rhombohedral CaCl6Ni (space group R-3)
functional: HSE06 hybrid DFT
calculated minimum direct band gap: 1.966 eV
modulus of rigidity (Hill average): 12.87 GPa
Young's modulus (Voigt–Reuss–Hill average): 32.88 GPa
elastic modulus C11: 38.38 GPa
elastic modulus C12: 10.47 GPa
elastic modulus C13: 19.85 GPa